Calculated properties

With r2SCAN on HSE06 geometries, we obtain for F on O's site next to Mg on Al's site in α-Al2O3 in R-3c (charge +1, spin 1/2, about C1 symmetry) (remark: HSE06, which gave the structure, may spread the hole too far) a net unpaired spin on all aluminum atoms combined of -0.02 electrons, a net unpaired spin on all fluorine atoms combined of 0.00 electrons, a net unpaired spin on all magnesium atoms combined of 0.00 electrons and a net unpaired spin on all oxygen atoms combined of 1.01 electrons.